At the r2SCAN+rVV10 level, the (021) surface of LiSc(CN2)2 [Pbcn] shows a surface energy of 0.76 J/m2.
According to r²SCAN, the YMgFe₄(211) surface [F4̄3m] has a surface energy of 1.69 J/m2.
At the r²SCAN level, the Mg₄Al₆O₁₂S(100) surface [I4̄3m] shows a surface energy of 1.76 J/m2.
According to r2SCAN+rVV10, the sulvanite-type Cu₃TaTe₄(110) surface has a surface energy of 0.71 J/m2.
According to r²SCAN, the (0001) surface of ZnNiF6 [R-3] (no spin) has a surface energy of 0.62 J/m2.
According to r²SCAN, the Zr₄Ni₂N(210) surface [Fd3̄m] (no spin) has a surface energy of 2.19 J/m2.
At the r2SCAN+rVV10 level, the (10-1) surface of Nb2Te2Se [P21/m] shows a surface energy of 0.17 J/m2.
According to r²SCAN, the (12-32) surface of Nb3Mo3SnSi [R3] has a surface energy of 2.45 J/m2.